Relaxed structures from a DFT study of an ordered monolayer of the thiol C4H10S (R-SH → RS* + ½ H2, R = butyl) on bare Al(111)

They can include metastable forms, forms that only their symmetry keeps from distorting, and reference structures, such as a clean host or a free molecule. Many lattices were held, and may come from another functional. Learned potentials proposed many of the starting structures, and made any amorphous part.

A slab (12 Al, 4 C, 9 H and 1 S atoms), relaxed in rev-vdW-DF2 with the first 6 atoms held:
26
Lattice="-4.2304 -2.4424 0 0 -4.8848 0 0 0 30" pbc="T T F"
Al -2.82 -3.257 1
Al 0 -3.257 1
Al -1.41 -0.814 1
Al -1.41 -4.071 3.303
Al -2.82 -1.628 3.303
Al 0 -1.628 3.303
Al -2.827 -4.92 5.677
Al -0.03 -4.878 5.679
Al -1.379 -2.429 5.858
Al -2.922 -3.318 7.916
Al -1.537 -5.731 8.267
Al -0.101 -3.35 8.274
S -0.589 -1.937 10.226
H -2.72 -2.931 10.861
C -1.873 -2.509 11.424
H -1.018 -4.44 11.868
H -2.23 -1.598 11.936
C -1.313 -3.523 12.413
H -0.391 -3.132 12.879
H -3.225 -4.287 13.042
C -2.323 -3.861 13.512
H -2.652 -2.929 14.009
H -1.387 -0.867 14.082
C -1.756 -4.825 14.554
H -0.905 -4.369 15.089
H -2.512 -5.106 15.304

A slab (12 Al, 4 C, 9 H and 1 S atoms), relaxed in rev-vdW-DF2 with the first 6 atoms held:
26
Lattice="-4.2304 -2.4424 0 0 -4.8848 0 0 0 30" pbc="T T F"
Al -2.82 -3.257 1
Al 0 -3.257 1
Al -1.41 -0.814 1
Al -1.41 -4.071 3.303
Al -2.82 -1.628 3.303
Al 0 -1.628 3.303
Al -2.847 -4.852 5.657
Al -1.401 -2.472 5.661
Al -4.187 -7.297 6.017
Al -1.724 -5.871 7.914
Al -3.089 -3.447 8.4
Al -0.314 -3.387 8.393
S -4.098 -7.235 10.344
H -2.107 -5.944 10.879
C -2.908 -6.403 11.476
H -3.473 -5.587 11.96
H -1.73 -3.255 11.992
C -2.335 -2.484 12.507
H -3.151 -3.022 13.019
H -0.671 -1.231 13.028
C -1.489 -1.754 13.551
H -2.096 -5.85 14.032
H -0.333 -3.504 14.157
C -0.925 -2.694 14.615
H -1.735 -3.169 15.194
H -0.274 -2.16 15.326

A slab (12 Al, 4 C, 9 H and 1 S atoms), relaxed in rev-vdW-DF2 with the first 6 atoms held:
26
Lattice="-4.2304 -2.4424 0 0 -4.8848 0 0 0 30" pbc="T T F"
Al -2.82 -3.257 1
Al 0 -3.257 1
Al -1.41 -0.814 1
Al -1.41 -4.071 3.303
Al -2.82 -1.628 3.303
Al 0 -1.628 3.303
Al -1.396 -2.476 5.681
Al -4.2 -2.442 5.686
Al -2.842 -4.878 5.835
Al -1.33 -0.853 7.931
Al -4.138 -5.765 8.238
Al -2.716 -3.26 8.23
S -3.65 -4.305 10.202
H -1.339 -4.44 10.958
C -2.313 -4.591 11.455
H -1.958 -1.825 11.501
C -2.35 -5.93 12.175
H -2.464 -3.772 12.174
H -3.392 -6.206 12.425
H -0.503 -0.581 13.192
C -1.509 -0.959 13.456
H -0.823 -3.02 13.623
H -1.959 -5.084 14.119
C -1.362 -2.271 14.22
H -2.346 -2.694 14.484
H -0.802 -2.124 15.158

A slab (28 Al, 8 C, 18 H and 2 S atoms), relaxed in rev-vdW-DF2 with the first 14 atoms held:
56
Lattice="-9.8709 -2.4424 0 0 -4.8848 0 0 0 30" pbc="T T F"
Al -7.051 -5.699 1
Al -4.23 -5.699 1
Al -8.461 -3.257 1
Al -5.641 -3.257 1
Al -2.82 -3.257 1
Al 0 -3.257 1
Al -1.41 -0.814 1
Al -8.461 -6.513 3.303
Al -7.051 -4.071 3.303
Al -4.23 -4.071 3.303
Al -1.41 -4.071 3.303
Al -5.641 -1.628 3.303
Al -2.82 -1.628 3.303
Al 0 -1.628 3.303
Al -8.472 -4.922 5.602
Al -5.595 -4.894 5.615
Al -2.814 -4.939 5.612
Al -7.03 -2.473 5.585
Al -1.395 -2.453 5.617
Al -0.035 -4.884 5.749
Al -4.264 -2.446 5.751
Al -7.037 -5.752 7.869
Al -8.385 -3.365 7.873
Al -2.767 -3.347 7.881
Al -9.795 -5.786 8.236
Al -4.166 -5.771 8.243
Al -5.594 -3.367 8.193
Al -1.339 -0.947 8.209
S -0.761 -4.529 10.214
S -5.218 -1.993 10.179
H -8.568 -3.35 10.505
H -3.277 -3.351 10.73
C -9.303 -2.902 11.203
C -4.024 -2.807 11.333
H -8.113 -6.024 11.555
H -9.789 -3.731 11.746
H -2.767 -1.082 11.66
H -4.607 -3.556 11.898
C -8.615 -6.812 12.149
C -3.35 -1.804 12.262
H -6.856 -3.15 12.393
H -1.668 -3.074 12.713
H -9.367 -6.304 12.782
H -4.118 -1.218 12.8
C -7.586 -2.629 13.039
C -2.431 -2.501 13.27
H -6.363 -5.746 13.381
H -8.089 -3.413 13.636
H -1.172 -0.766 13.69
H -3.015 -3.247 13.842
C -6.862 -6.537 13.965
C -1.76 -1.524 14.235
H -6.099 -2.159 14.576
H -7.571 -6.045 14.652
H -2.509 -0.985 14.839
H -1.081 -2.045 14.929

A slab (28 Al, 8 C, 18 H and 2 S atoms), relaxed in rev-vdW-DF2 with the first 14 atoms held:
56
Lattice="-5.6405 -4.8848 0 1.4101 -7.3272 0 0 0 30" pbc="T T F"
Al -4.23 -10.584 1
Al -2.82 -8.141 1
Al 0 -8.141 1
Al -4.23 -5.699 1
Al -1.41 -5.699 1
Al -2.82 -3.257 1
Al 0 -3.257 1
Al -4.23 -8.956 3.303
Al -1.41 -8.956 3.303
Al -2.82 -6.513 3.303
Al 0 -6.513 3.303
Al -4.23 -4.071 3.303
Al -1.41 -4.071 3.303
Al 0 -1.628 3.303
Al -2.832 -9.757 5.607
Al -4.207 -7.32 5.606
Al -2.858 -4.902 5.618
Al -0.019 -4.907 5.629
Al -1.409 -2.42 5.564
Al -1.409 -7.371 5.795
Al -0.018 -0.055 5.819
Al -2.78 -3.111 7.896
Al -0.035 -3.131 7.863
Al -4.254 -10.456 7.966
Al -1.428 -5.569 7.977
Al -2.9 -8.043 8.175
Al -4.225 -5.554 8.215
Al -0.088 -7.962 8.727
S -1.967 -7.827 10.394
S -5.355 -5.437 10.379
H -4.744 -7.77 10.672
H -3.064 -2.906 10.663
H -3.297 -9.721 11.082
H -0.808 -2.589 11.101
C -2.231 -9.463 11.211
C 0.22 -2.203 11.214
C -1.856 -9.443 12.688
C -5.032 -6.99 12.684
H -0.79 -9.176 12.802
H -3.975 -6.675 12.761
H -2.951 -4.249 12.831
H -4.646 -9.11 12.928
H -3.192 -11.072 13.174
H -2.423 -8.648 13.204
H 0.01 -1.315 13.176
H -0.657 -3.748 13.301
C -3.545 -3.471 13.346
C 0.396 -3.435 13.415
C -3.245 -3.483 14.844
C -4.889 -8.23 14.898
H -3.834 -7.943 15.039
H -2.194 -3.224 15.047
H -3.434 -4.476 15.282
H -2.465 -10.082 15.38
H 0.593 -4.306 15.413
H 0.134 -2.586 15.407

A slab (28 Al, 8 C, 18 H and 2 S atoms), relaxed in rev-vdW-DF2 with the first 14 atoms held:
56
Lattice="-9.8709 -2.4424 0 0 -4.8848 0 0 0 30" pbc="T T F"
Al -7.051 -5.699 1
Al -4.23 -5.699 1
Al -8.461 -3.257 1
Al -5.641 -3.257 1
Al -2.82 -3.257 1
Al 0 -3.257 1
Al -1.41 -0.814 1
Al -8.461 -6.513 3.303
Al -7.051 -4.071 3.303
Al -4.23 -4.071 3.303
Al -1.41 -4.071 3.303
Al -5.641 -1.628 3.303
Al -2.82 -1.628 3.303
Al 0 -1.628 3.303
Al -8.438 -4.898 5.592
Al -5.649 -4.919 5.645
Al -2.878 -4.891 5.608
Al -1.456 -2.463 5.586
Al -7.037 -2.414 5.644
Al -0.004 -0.01 5.571
Al -4.21 -2.441 5.797
Al -0.001 -3.283 7.833
Al -8.465 -3.286 7.91
Al -1.39 -0.806 7.855
Al -5.702 -3.371 7.968
Al -2.814 -3.368 8.167
Al -4.29 -5.794 8.286
Al -7.095 -5.768 8.51
S -3.13 -2.075 10.166
H -9.742 -5.392 10.288
H -5.149 -3.311 10.745
S -7.444 -6.037 10.761
H -8.78 -4.023 10.91
C -8.997 -5.095 11.058
C -4.231 -3.045 11.302
H -3.688 -3.981 11.521
H -0.806 -4.667 11.781
H -5.053 -1.318 12.294
C -9.615 -5.344 12.429
H -0.619 -2.228 12.506
C -4.577 -2.276 12.569
C -0.21 -4.338 12.656
H -9.201 -2.56 12.699
H -6.406 -3.388 12.827
H -3.656 -2.034 13.132
H -8.91 -5.041 13.227
C -5.541 -3.083 13.445
H -5.048 -4.017 13.771
C -1.04 -4.482 13.932
H -1.949 -3.859 13.885
H -1.358 -0.639 14.098
H -6.573 -6.274 14.343
C -6.03 -2.295 14.659
H -0.464 -4.164 14.818
H -6.71 -2.898 15.28
H -5.188 -1.977 15.296

A slab (16 Al, 4 C, 9 H and 1 S atoms), relaxed in rev-vdW-DF2 with the first 8 atoms held:
30
Lattice="2.8203 4.8848 0 -2.8203 4.8848 0 0 0 30" pbc="T T F"
Al 0 1.628 1
Al -1.41 4.071 1
Al 1.41 4.071 1
Al 0 6.513 1
Al 0 3.257 3.303
Al -1.41 5.699 3.303
Al 1.41 5.699 3.303
Al 0 8.141 3.303
Al -1.384 2.415 5.652
Al -2.808 4.879 5.652
Al 0.037 4.874 5.65
Al 1.394 2.453 5.775
Al -1.432 4.082 7.938
Al 0.086 6.459 7.967
Al 0.03 1.589 8.286
Al 1.459 4.047 8.288
S 0.489 2.972 10.252
H -0.47 6.37 10.752
H 0.428 8.667 11.169
C -1.048 7.102 11.35
C -0.132 8.148 11.972
H -1.604 6.543 12.123
H 1.454 6.756 12.425
H 2.083 4.033 12.487
H -0.452 4.196 12.811
C 0.858 7.521 12.958
C -1.032 3.673 13.589
H 0.299 6.986 13.748
H -1.606 4.431 14.149
H -0.32 3.208 14.289

A slab (16 Al, 4 C, 9 H and 1 S atoms), relaxed in rev-vdW-DF2 with the first 8 atoms held:
30
Lattice="-5.6405 0 0 0 -4.8848 0 0 0 30" pbc="T T F"
Al -2.82 -3.257 1
Al 0 -3.257 1
Al -4.23 -0.814 1
Al -1.41 -0.814 1
Al -4.23 -4.071 3.303
Al -1.41 -4.071 3.303
Al -2.82 -1.628 3.303
Al 0 -1.628 3.303
Al -4.222 -2.372 5.641
Al -1.423 -2.372 5.639
Al -2.822 -4.863 5.667
Al -0.004 -0.004 5.757
Al -0.009 -3.137 7.828
Al -2.826 -3.143 7.982
Al -4.225 -0.706 8.185
Al -1.446 -0.712 8.197
S -0.019 -0.394 10.16
H -3.751 -2.724 10.783
H -0.566 -2.649 10.914
C -5.624 -1.817 11.341
C -4.203 -2.253 11.679
H -3.581 -1.369 11.911
H -2.294 -4.187 12.218
H -0.514 -1.452 12.238
H -4.816 -4.099 12.611
C -4.158 -3.243 12.845
C -2.739 -3.739 13.124
H -2.082 -2.91 13.436
H -4.578 -2.766 13.75
H -2.722 -4.498 13.923

A slab (16 Al, 4 C, 9 H and 1 S atoms), relaxed in rev-vdW-DF2 with the first 8 atoms held:
30
Lattice="2.8203 4.8848 0 -2.8203 4.8848 0 0 0 30" pbc="T T F"
Al 0 1.628 1
Al -1.41 4.071 1
Al 1.41 4.071 1
Al 0 6.513 1
Al 0 3.257 3.303
Al -1.41 5.699 3.303
Al 1.41 5.699 3.303
Al 0 8.141 3.303
Al 1.406 2.478 5.646
Al -1.397 2.48 5.655
Al 0.006 4.898 5.654
Al 0.002 9.751 5.771
Al 0.008 6.492 7.941
Al 0.028 1.729 7.962
Al -1.371 4.1 8.268
Al 1.424 4.144 8.304
S 0.074 8.711 10.256
H 0.398 1.316 10.696
H -0.266 5.037 11.273
C -2.406 5.3 11.337
C -1.06 5.14 12.039
H 2.401 5.372 12.056
H -1.29 3.034 12.467
H -0.842 6.079 12.584
H 1.131 3.557 12.854
C -1.004 3.955 13.007
C 0.378 3.768 13.632
H -1.763 4.098 13.799
H 0.698 4.673 14.176
H 0.39 2.928 14.345
